Simulation summary

formula & symmetry & case & method & remark & defect formation energy [eV] \\
\hline
ZnIr2Sn2 & P-3m1 & neutral C interstitial, 30-atom cell, from the pure elements & r²SCAN-L & doubtful: it includes the strain energy of another functional's geometry & 2.9 \\
Sb4Se3 & R-3m & neutral H interstitial, 28-atom cell, Se-rich & rev-vdW-DF2 & - & 1.0 \\